Compound	Space group	System	Theory	Remark	Result
Mg1 Si1 Zr2	P4/mmm	using the MgZr2Ga cell parameters	WC	-	computed band-gap energy 0.0 eV
Hg1 S1 Se1 Zn1	Cc	under uniaxial strain of +2.4% in the [010] direction, other dimensions fixed	Stillinger-Weber (force field)	without LO-TO splitting	highest Γ-point phonon frequency 423 1/cm